Q: What does PBEsol on HSE06 geometries give for a Zr-for-La substitution in A-lanthanum sesquioxide (charge 0, spin 1/2, about Cs symmetry, nucleus: La with 7 O at 2.37 to 2.78 Å, 3.53 Å from the atom with the most spin, mean of 2 alike) (remark: hardly checked against measurements for such a metal; this charge is never the stable one; the isotropic part lacks core polarization)?
A: The ¹³⁹La Fermi contact hyperfine coupling is -5.08 MHz and the ¹³⁹La dipolar hyperfine term A_dip (A∥ = A_iso + 2A_dip) is 1.37 MHz.